formula  case  method  remark  result
boron in place of silicon close to where SiO<sub>2</sub> meets the polar surfaces of the 4H polytype of SiC  1.5 Å into the amorphous SiO2 from interface 2, the C face, (000-1), of 4H-SiC against SiO2, at a site bonded to 1 C + 3 O  HSE06  one site in one model; this method missed its lab check  spacing of the (q/q−1) and (q+1/q) charge transition levels, U_eff = ε(q/q−1) − ε(q+1/q), at q = 0 0.86 eV
self-trapped holes (a peroxide at charge +2) in amorphous Ga-Zn oxide (Ga:Zn = 1:2)  within a few Å of an O atom contributing to the VBM, initially fourfold coordinated by Zn (1.94, 1.95, 1.99, 2.04 Å)  HSE06  a learned potential made the glass; not checked against measurements, and a related check on crystals missed; a single hole may be bound too weakly; one site in one model  effective correlation energy U_eff -0.38 eV
substitutional Zn on the Si site near the a-SiO<sub>2</sub>/a-InGaZnO<sub>4</sub> interface, model 2  d = 5.7 Å from interface 2 into a-SiO<sub>2</sub>, local coordination 4 × O  r2SCAN  one site in one model; involves a charge at which the stack's own anions bond to each other; not converged with the cell's size; the same calculation in HSE06 missed its lab check  spacing of the (q/q−1) and (q+1/q) charge transition levels, U_eff = ε(q/q−1) − ε(q+1/q), at q = -1 0.87 eV
an Al vacancy near the interface of SiO2 on the polar faces of Al0.25Ga0.75N  3.1 Å into the Al0.25Ga0.75N from interface 1, the metal face, (0001), of Al0.25Ga0.75N against SiO2, at a site bonded to 4 N  HSE06  one site in one model; the defect moves or rebonds away from this site; not converged with the cell's size; an unsure charge correction; this method missed its lab check  spacing of the (q/q−1) and (q+1/q) charge transition levels, U_eff = ε(q/q−1) − ε(q+1/q), at q = +3 0.96 eV
interstitial H near the interface of Si<sub>3</sub>N<sub>4</sub> on the polar faces of GaN  depth 5.0 Å in amorphous Si<sub>3</sub>N<sub>4</sub> from interface 1 (Ga-polar (0001) GaN/a-Si<sub>3</sub>N<sub>4</sub>), q = +1: bonded to 1 N, q = -1: bonded to 1 Si  HISS  one site in one model; its depth differs with its charge; the same calculation in HSE06 missed its lab check  spacing of the (q/q−1) and (q+1/q) charge transition levels, U_eff = ε(q/q−1) − ε(q+1/q), at q = 0 -3.48 eV
H interstitial near the amorphous HfO<sub>2</sub>/amorphous In<sub>2</sub>O<sub>3</sub> interface  3.4 Å inside a-HfO<sub>2</sub> from interface 1, coordinated by 1 O (q = +1) or 2 Hf (q = -1)  HISS  one site in one model; not converged with the cell's size; its depth differs with its charge; the same calculation in HSE06 missed its lab check  spacing of the (q/q−1) and (q+1/q) charge transition levels, U_eff = ε(q/q−1) − ε(q+1/q), at q = 0 -5.57 eV
O_i defect in amorphous In-Ga oxide, cation ratio In:Ga = 1:5  site where the 0 charge state forms a peroxide anion, each O coordinated to two Ga, at 2.00 and 2.09 Å for one O and 1.87 and 1.99 Å for the other  r2SCAN  a learned potential made the glass; not checked against measurements, and a related check on crystals missed; a single hole may be bound too weakly; one site in one model; includes a lasting rearrangement of the glass  effective correlation energy U_eff -0.68 eV
C interstitial near the amorphous HfO<sub>2</sub>/amorphous InGaZn<sub>4</sub>O<sub>7</sub> interface  1.1 Å into the amorphous InGaZn4O7 from interface 2, bonded to 3 O at charge +4, bonded to 1 In + 2 O at charge 0  HISS  one site in one model; includes a wider rearrangement of the stack; the defect moves or rebonds away from this site; not converged with the cell's size; its depth differs with its charge; the same calculation in HSE06 missed its lab check  spacing of the (q/q−1) and (q+1/q) charge transition levels, U_eff = ε(q/q−1) − ε(q+1/q), at q = +2 2.12 eV; spacing of the (q/q−1) and (q+1/q) charge transition levels, U_eff = ε(q/q−1) − ε(q+1/q), at q = +1 -1.97 eV
an In vacancy near the interface of Al2O3 on As-terminated In0.5Ga0.5As(001)  8.4 Å into the In0.5Ga0.5As from interface 2, the lower As-terminated (001) face of In0.5Ga0.5As against Al2O3, at a site bonded to 4 As  TASK  one site in one model; the defect moves or rebonds away from this site; not converged with the cell's size; the same calculation in HSE06 missed its lab check  spacing of the (q/q−1) and (q+1/q) charge transition levels, U_eff = ε(q/q−1) − ε(q+1/q), at q = +2 -0.43 eV; spacing of the (q/q−1) and (q+1/q) charge transition levels, U_eff = ε(q/q−1) − ε(q+1/q), at q = +1 1.00 eV
Ge monovacancy near the interface between SiO<sub>2</sub> and Ge(001)  3.4 Å from interface 1 into the Ge, bonded to 4 Ge atoms  TASK  one site in one model; a nearby site is lower; a lower state of another sort isn't counted; not converged with the cell's size; the same calculation in HSE06 missed its lab check  spacing of the (q/q−1) and (q+1/q) charge transition levels, U_eff = ε(q/q−1) − ε(q+1/q), at q = 0 0.01 eV; spacing of the (q/q−1) and (q+1/q) charge transition levels, U_eff = ε(q/q−1) − ε(q+1/q), at q = -1 0.38 eV
O vacancy near the o-HfO<sub>2</sub>(100)/a-Al<sub>2</sub>O<sub>3</sub> interface  5.9 Å from interface 1 on the orthorhombic HfO<sub>2</sub> side, site coordinated by 3 Hf  HISS  one site in one model; the same calculation in HSE06 missed its lab check  spacing of the (q/q−1) and (q+1/q) charge transition levels, U_eff = ε(q/q−1) − ε(q+1/q), at q = 0 1.25 eV; spacing of the (q/q−1) and (q+1/q) charge transition levels, U_eff = ε(q/q−1) − ε(q+1/q), at q = -1 -0.15 eV
interstitial H near the interface of pseudomorphic Ge on Si(001)  depth 7.3 Å in Ge (interface 1), bonded to 2 Ge in charge state +1 and to 1 Ge in charge state -1  HISS  one site in one model; a charge may be bound only by the small cell; the same calculation in HSE06 missed its lab check  spacing of the (q/q−1) and (q+1/q) charge transition levels, U_eff = ε(q/q−1) − ε(q+1/q), at q = 0 -0.47 eV
Al on Zr's site near the interface of amorphous ZrO2 on amorphous Al2O3  0.7 Å into the amorphous ZrO2 from interface 1, at a site bonded to 7 O  HSE06  one site in one model; includes a wider rearrangement of the stack; involves a charge at which the stack's own anions bond to each other; not converged with the cell's size; this method missed its lab check  spacing of the (q/q−1) and (q+1/q) charge transition levels, U_eff = ε(q/q−1) − ε(q+1/q), at q = 0 -1.51 eV
interstitial hydrogen close to the interface of a HfO<sub>2</sub>/SiO<sub>2</sub> bilayer on (001)-oriented Si<sub>0.75</sub>Ge<sub>0.25</sub> biaxially strained to the Si lattice constant  0.6 Å into the Si0.75Ge0.25 from interface 1, the upper (001) face of Si0.75Ge0.25 against SiO2, bonded to 2 Si at charge +1, bonded to 1 Si at charge -1  HISS  one site in one model; its rebonding leaves an atom further out short of a bond; the same calculation in HSE06 missed its lab check  spacing of the (q/q−1) and (q+1/q) charge transition levels, U_eff = ε(q/q−1) − ε(q+1/q), at q = 0 -0.35 eV
Ag interstitial near the amorphous Al<sub>2</sub>O<sub>3</sub>/amorphous InGa<sub>3</sub>Zn<sub>2</sub>O<sub>8</sub> interface  1.5 Å into amorphous InGa<sub>3</sub>Zn<sub>2</sub>O<sub>8</sub> from interface 2, bonded to 4 O at charge +3 and to 3 O + 1 Zn at charge +1  HISS  one site in one model; includes a wider rearrangement of the stack; the defect moves or rebonds away from this site; not converged with the cell's size  spacing of the (q/q−1) and (q+1/q) charge transition levels, U_eff = ε(q/q−1) − ε(q+1/q), at q = +2 0.23 eV
interstitial oxygen near the HfO<sub>2</sub>/Si(001) heterointerface  0.9 Å into the amorphous HfO2 from interface 2, the lower (001) face of Si against HfO2, bonded to 1 Hf + 1 Si at charge 0, bonded to 1 Hf + 1 Si at charge -2  TASK  one site in one model; its rebonding leaves an atom further out short of a bond; the defect moves or rebonds away from this site; the same calculation in HSE06 missed its lab check  spacing of the (q/q−1) and (q+1/q) charge transition levels, U_eff = ε(q/q−1) − ε(q+1/q), at q = -1 -3.61 eV
interstitial oxygen near the Al<sub>2</sub>O<sub>3</sub>/Si(001) heterointerface  interface 2, lower Si (001) face/Al<sub>2</sub>O<sub>3</sub>, 1.9 Å on the Si side, 2 Si coordination for charge 0, 2 Si coordination for charge -2  HSE06  one site in one model; includes a wider rearrangement of the stack; its rebonding leaves an atom further out short of a bond; not converged with the cell's size; its depth differs with its charge; this method missed its lab check  spacing of the (q/q−1) and (q+1/q) charge transition levels, U_eff = ε(q/q−1) − ε(q+1/q), at q = -1 -0.17 eV
an S vacancy near the interface of amorphous Al2O3 on monolayer MoS2  1.5 Å into the monolayer MoS2 from interface 1, at a site bonded to 3 Mo  HISS  one site in one model; a broken-symmetry spin state; the same calculation in HSE06 missed its lab check  spacing of the (q/q−1) and (q+1/q) charge transition levels, U_eff = ε(q/q−1) − ε(q+1/q), at q = 0 1.06 eV; spacing of the (q/q−1) and (q+1/q) charge transition levels, U_eff = ε(q/q−1) − ε(q+1/q), at q = -1 0.84 eV